r2SCAN, of the electrons alone, at long wavelengths gives TaO(AsO$_4$) (Cc) an optical anisotropy Δn of 0.234 and an index of refraction of 1.962.
DFT-r2SCAN gives LiNbCoGa (F$\bar{4}$3m) a net spin moment of 0.00 μB/atom.